Ge(100)-(2×1), with one OH and one H on each dimer, and every OH on the same side of the row, etch step (*Ge)2(*GeH)Ge(OH) + HF(g) → (*Ge)(*GeH)GeF(OH) + *GeH (HF breaking the Ge-Ge back bond), at the Ge that starts bonded to O at 1.80, Ge at 2.44, Ge at 2.45 and Ge at 2.52 Å, whose 2.44 Å bond breaks, 1.28 nm² cell / r²SCAN+rVV10 / Ge–F distance of the newly created bond at the product geometry 1.78 angstrom / Ge–H distance of the newly created bond at the product geometry 1.53 angstrom